DFT results

## amorphous InGaZnO₄ generated with a cooling rate of 3 K/ps, 24 Zn atoms, quenched structure 8, no defects
LAK on r2SCAN geometries results
remark: such values missed their lab check; a learned potential made the glass
average magnitude of the ⁶⁷Zn quadrupole coupling constant C_Q over all Zn atoms: 21.5 MHz
magnitude of the ⁶⁷Zn quadrupole coupling constant C_Q averaged over the 16 atoms with 4 O nearest neighbors: 22.8 MHz
magnitude of the ⁶⁷Zn quadrupole coupling constant C_Q averaged over the 7 atoms with 5 O nearest neighbors: 19.8 MHz